Calculated properties

r2SCAN meta-GGA run on an O vacancy near the interface of amorphous HfO2 on amorphous InGaZn4O7, 2.7 Å into the amorphous InGaZn4O7 from interface 1, at a site bonded to 1 Ga + 3 Zn (remark: one site in one model; shallow levels aren't counted; includes a wider rearrangement of the stack; a lower structure may be missing) finished: stable charge across the gap of amorphous InGaZn4O7 = 2 e
HSE06 hybrid DFT run on V_O + F near the interface of a-Al2O3 on a-InGaZn4O7, at a depth of 1.0 Å in amorphous InGaZn4O7 from interface 1 (remark: one site in one model; shallow levels aren't counted) finished: stable charge across the gap of amorphous InGaZn4O7 = 1 e